## Ge(111) with one F on each top Ge atom, etch step (*Ge)3GeF + H2O(g) → (*Ge)3Ge(OH) + HF(g) (H2O replacing F), 1.25 nm² supercell
r2SCAN+rVV10 results
remark: this method missed its lab check on barriers
E_a from the adsorbed state: 0.65 eV
transition-state energy vs. reactants at infinite separation: 0.08 eV
backward barrier from the adsorbed product state: 0.43 eV
effective activation energy E_a,eff (largest uphill climb from any state to a later one, desorption included): 0.72 eV

## 5-fold site on the ScF3(100) surface, ligand transfer F* + AlCl2(CH3) → Cl* + AlFCl(CH3), which hands Cl to a top Sc atom (originally bonded to 5 F), 1.62 nm² supercell
rev-vdW-DF2//r2SCAN+rVV10 results
remark: r2SCAN+rVV10 missed its lab check on barriers; no saddle was found
E_a from the adsorbed state: 2.34 eV

## ZnF2(110), ligand transfer F* + SiCl(CH3)3 → Cl* + SiF(CH3)3, which hands Cl to a top Zn atom (originally bonded to 5 F), 1.65 nm² supercell
RPBE//r2SCAN+rVV10 results
remark: r2SCAN+rVV10 missed its lab check on barriers
E_a from the adsorbed state: 0.87 eV
transition-state energy vs. reactants at infinite separation: 1.01 eV
backward barrier from the adsorbed product state: 0.87 eV

## clean (110) surface of GaP, etch step (*P)2(*PF)GaF → the surface without it + GaF(g) (GaF leaving; once the site has reacted with 1 F2), 1.25 nm² supercell
HSE06-D3(BJ)//r2SCAN+rVV10 results
remark: not checked against measurements; a spin crossing wasn't calculated; a structure isn't fully relaxed; it's only for a move to another site; its electronic state is in doubt; the saddle may be that of another motion
barrier height: 3.36 eV
backward barrier from the adsorbed product state: 1.35 eV

## bare A face of InP(111) reconstructed with 2×2 periodicity, reaction GaCl3(g) → GaCl2* + Cl* (dissociative adsorption; GaCl2 goes to the P atom and Cl to the In atom) at two bonded surface atoms (bare In and bare P), 1.80 nm² supercell
r2SCAN+rVV10 results
remark: this method missed its lab check on barriers
E_a from the adsorbed state: 0.13 eV
saddle-point energy relative to the separated reactants: -2.06 eV

## (0001)-oriented α-Al2O3 with a hydroxylated surface, 15.3 bridge-bonded OH per nm², reaction O-H* + Mn(iPr-amd)2 → O-Mn(iPr-amd)* + HiPr-amd (first ligand exchange; iPr-amd = N,N'-diisopropylacetamidinato), 1.37 nm² supercell
ωB97M-V//r2SCAN+rVV10 results
remark: r2SCAN+rVV10 missed its lab check on barriers; crowded by its periodic images
E_a from the adsorbed state: 0.35 eV
saddle-point energy relative to the separated reactants: -1.29 eV
backward barrier from the adsorbed products: 0.14 eV

## otherwise clean AlAs(001)-c(4×4)β, reaction C(CH3)3* → H* + CH2C(CH3)2(g) (β-hydride elimination; the group's β H atom goes to a surface As atom that is two bonds from its site) at the two atoms of one dimer (As-C(CH3)3 and bare As), for the centre dimer of a block in a cell of 1.28 nm²
r2SCAN+rVV10 results
remark: not checked against measurements; a higher saddle may lie on the way; the saddle covers only part of the step
forward activation energy: 1.36 eV
backward barrier from the adsorbed products: 0.38 eV

## MgCl2(10-14), ligand transfer Cl* + Hacnac → acnac* + HCl (acnac = 4-iminopent-2-en-2-olate), which hands acnac to a top Mg atom (originally bonded to 5 Cl), 1.56 nm² supercell
ωB97M-V//r2SCAN+rVV10 results
remark: r2SCAN+rVV10 missed its lab check on barriers
E_a from the adsorbed state: 1.78 eV
transition-state energy vs. reactants at infinite separation: 0.16 eV
backward barrier from the adsorbed product state: 0.11 eV

## α-cristobalite SiO2(101) with a single-silanol density of 4.9 nm⁻², reaction La-O-H* + TiCl4 → La-O-TiCl3* + HCl (next cycle's ligand exchange; following O-H* + LaCp3 → O-La(C5H5)2* + CpH and then O-La(C5H5)2* + H2O → O-La(C5H5)(OH)* + CpH and then O-La(C5H5)(OH)* + H2O → O-La(OH)2* + CpH; the grafted La is bonded to two O and two OH of the surface), cell area 1.63 nm²
r2SCAN+rVV10 results
remark: this method missed its lab check on barriers; a lower path may exist; the starting surface has a lower form
activation energy E_a measured from the adsorbed state: 0.74 eV
relative energy of the TS (separated reactants = 0): -1.18 eV
backward activation energy from the adsorbed product complex: 0.18 eV
maximum rise in energy from any state to a later one on the full reaction and desorption profile: 0.90 eV

## GaN(0001), 3/4 OH- and 1/4 H2O-terminated at the surface Ga atoms, reaction O-H* + Si2Cl6 → O-Si(SiCl3)Cl2* + HCl (first ligand exchange; SiCl3 = trichlorosilyl), 1.05 nm² supercell
r2SCAN+rVV10 results
remark: this method missed its lab check on barriers; a more strongly bound state lies off this path; other bonds change too; the polar slab has an unscreened field
E_a from the adsorbed state: 0.70 eV

## AlN(10-10) with every surface Al capped by one OH and every surface N by one H, reaction O-H* + ZnEt2 → O-ZnEt* + C2H6 (first ligand exchange), cell area 0.93 nm²
RPBE//r2SCAN+rVV10 results
remark: r2SCAN+rVV10 missed its lab check on barriers
activation energy E_a measured from the adsorbed state: 0.60 eV
relative energy of the TS (separated reactants = 0): 1.16 eV
backward activation energy from the adsorbed product complex: 1.79 eV
maximum rise in energy from any state to a later one on the full reaction and desorption profile: 1.16 eV

## a-Si3N4 with 4.3 NH2/nm² and 4.3 NH/nm², etch step (*N)2(*NH)Si(OH) + H2O(g) + H2O(g) → (*N)2Si(OH)2···*NH2 + H2O(g) (H2O adding across the Si-N back bond (to *NH), with a second H2O as the proton's relay), Si with O at 1.64 Å and N at 1.71, 1.79 and 1.86 Å in the initial state, 1.16 nm² per cell
r2SCAN+rVV10 results
remark: this method missed its lab check on barriers; a lower path may exist; its edge-sharing tetrahedra may be unusually reactive; one patch of a glass that a learned potential made; one site of one small amorphous model; other bonds change too; the surface is metastable, as it has a lower form
E_a (from the adsorbed state): 1.77 eV
relative TS energy (separated reactants = 0): 0.35 eV
backward barrier from the surface-bound products: 3.61 eV

## adsorbate-free monoclinic ZrO2(001), etch step *ZrBr + HBr(g) → *ZrBr-Br + H (on 1 O), where Br is shared with Zr (HBr splitting its H-Br bond; once the site has reacted with 1 HBr), cell area 1.07 nm²
rev-vdW-DF2//r2SCAN+rVV10 results
remark: not checked against measurements; a lower path may exist; the saddle may be that of another motion; the surface is metastable, as it has a lower form
E_a (from the adsorbed state): 0.20 eV
relative TS energy (separated reactants = 0): -0.24 eV
ΔE‡_rev: 0.93 eV
ΔE‡_overall (maximum of E_j − E_i with state j after state i): 0.20 eV

## Ge(110) surface with all other surface sites capped by H, reaction F* + H* → HF(g) (recombinative desorption) at two bonded surface atoms (Ge-F and Sn-H), 1.36 nm² supercell
HSE06-D3(BJ)//r2SCAN+rVV10 with a ωB97M-V cluster correction results
remark: r2SCAN+rVV10 missed its lab check on barriers
forward activation energy: 2.22 eV
backward barrier from the adsorbed products: 1.14 eV

## Ru(10-10) with 1.1 Br/nm² on the terrace, etch step *Ru + *Br → RuBr(g) (the Ru is an adatom, and takes Br from the terrace), 0.92 nm² supercell
r2SCAN+rVV10 results
remark: not checked against measurements; another form of the site takes a further ligand with no barrier; its electronic state is in doubt; r2SCAN+rVV10's magnetism here may be an artefact
barrier height: 0.41 eV
backward barrier from the adsorbed product state: 0.54 eV

## fluorinated (-111) facet of m-HfO2 carrying 18.3 F per square nanometre, ligand transfer F* + SiF2Cl2 → Cl* + SiF3Cl, which hands Cl to a top Hf atom (originally bonded to 5 F and 3 O), 1.31 nm² supercell
HSE06-D3(BJ)//r2SCAN+rVV10 results
remark: r2SCAN+rVV10 missed its lab check on barriers; the barrier may be largely the molecule's release from another site; the starting site has a lower form; the surface is metastable, as it has a lower form
E_a from the adsorbed state: 1.10 eV
transition-state energy vs. reactants at infinite separation: 0.51 eV
backward barrier from the adsorbed product state: 0.68 eV

## adsorbate-free Al(111), reaction OMe* → H2C=O* + H* (ligand's decomposition on a metal; following MeOH → OMe* + H), 1.10 nm² supercell
RPBE//r2SCAN+rVV10 results
forward activation energy: 1.92 eV
backward reaction barrier: 0.96 eV

## H-terminated Si(110) (one H per surface Si atom), etch step Br2(g) → Br (held as an anion, near the surface but with no covalent bond to it) + Br (on the site's own Si and its neighbour Si), with the surface's Si-Si (the named bond) parted (the first reaction of Br2 near the Si-Si chain bond of (*Si)(*SiH)SiBr2; once the site has reacted with 1 HBr), cell area 1.25 nm²
r2SCAN+rVV10 results
remark: this method missed its lab check on barriers; another bond may react more easily
E_a (from the adsorbed state): 0.56 eV
relative TS energy (separated reactants = 0): 0.18 eV
ΔE‡_rev: 0.35 eV
ΔE‡_overall (maximum of E_j − E_i with state j after state i): 0.56 eV

## silicon-rich a-SiN:H ([H] = 13 at.%, cell composition Si52N56H16), reaction Si-H + HCl → Si-Cl + H2 of one molecule with one Si-H bond, for the bond that gave the lowest TS in the search
rev-vdW-DF2 on r2SCAN+rVV10 geometries results
remark: barely checked against measurements; the glass is a bond-switching model; probably about 0.2 eV too low, to judge by coupled cluster on molecules; the molecule may have easier ways to react
activation energy E_a from the lowest-energy pre-reaction state at the bond: 0.41 eV

## otherwise H-covered 2×1 surface of diamond(001), reaction H(g) + Cl* → HCl(g) (abstraction by a radical) at a surface C atom, adjacent C-H group, surface supercell of 1.01 nm²
ωB97M-V//r2SCAN+rVV10 results
remark: r2SCAN+rVV10 missed its lab check on barriers
E_a from the adsorbed state: 0.30 eV
saddle-point energy relative to the separated reactants: 0.34 eV
backward barrier from the adsorbed products: 1.01 eV
maximum uphill energy along the full pathway through desorption, from any state to any later one: 0.34 eV

## clean GaAs(001)-c(4×4)β, reaction In(CH3)3(g) → In(CH3)2* + CH3* (dissociative adsorption) at the two atoms of one dimer (bare As and bare As), the dimer is the middle one of its block, 1.28 nm² cell
HSE06-D3(BJ)//r2SCAN+rVV10 results
remark: r2SCAN+rVV10 missed its lab check on barriers
E_a from the adsorbed state: 1.14 eV
saddle-point energy relative to the separated reactants: 0.36 eV
backward reaction barrier: 2.07 eV
overall barrier height, largest energy difference between any state and a later, higher one: 1.14 eV

## amorphous-phase ZrF4, ligand transfer F* + SiCl2(CH3)2 → Cl* + SiFCl(CH3)2, which hands Cl to a top Zr atom (originally bonded to 6 F), 1.39 nm² supercell
ωB97M-V//r2SCAN+rVV10 results
remark: r2SCAN+rVV10 missed its lab check on barriers; one site of one small amorphous model
E_a from the adsorbed state: 0.71 eV
transition-state energy vs. reactants at infinite separation: 0.12 eV
backward barrier from the adsorbed product state: 1.00 eV
effective activation energy E_a,eff (largest uphill climb from any state to a later one, desorption included): 0.71 eV

## clean TiO2(110) surface of rutile, reaction MeOH → OMe* + H* (dissociative adsorption), 1.15 nm² supercell
r2SCAN+rVV10 results
remark: this method missed its lab check on barriers; sensitive to the slab's thickness
E_a from the adsorbed state: 0.18 eV
saddle-point energy relative to the separated reactants: -1.20 eV
backward reaction barrier: 0.35 eV

## Pd(111) with 3.8 Cl per nm² on its terrace, etch step *PdCl + *Cl → PdCl2(g) (the Pd is an adatom, and takes Cl from the terrace), 1.05 nm² cell
rev-vdW-DF2//r2SCAN+rVV10 results
remark: not checked against measurements; its electronic state is in doubt; the saddle may be that of another motion
barrier height: 0.04 eV
backward barrier from the adsorbed product state: 0.44 eV